Task: estimate the r2SCAN+D3(BJ) result for Mg2AgCl5 (Cmcm).
Answer: mean electron mass 0.49 m_e

Task: estimate the SCAN result for a sheet of Hg6TeS3Se2 (+0.8% biaxial strain in its plane).
Answer: mean electron mass 0.22 m_e

Task: estimate the GLLB-SC result for LiAgIn2Se4 (I-4).
Answer: mean electron mass 0.16 m_e

Q: What does DFT (PBEsol) give for fergusonite YNbO4 (C2/c) (under +2.25% shear between [100] and [010]) (remark: doubtful)?
A: The mean electron mass is 1.33 m_e.

Q: What does LAK give for Hf2ZrMoO8 (P-42m) (remark: doubtful)?
A: The mean electron mass is 1.01 m_e.

Task: estimate the r2SCAN-L result for AlSiO3 (P-31m) (+1% equibiaxial strain in (0001)) (remark: doubtful).
Answer: mean electron mass 1.20 m_e

Task: estimate the r2SCAN meta-GGA result for AlGaTeSSe (Pc) (under +2.25% shear between [100] and [010]).
Answer: mean electron mass 1.03 m_e

Q: What does AM05 give for Ba2SrCaP2O (Cmme)?
A: The mean electron mass is 0.19 m_e.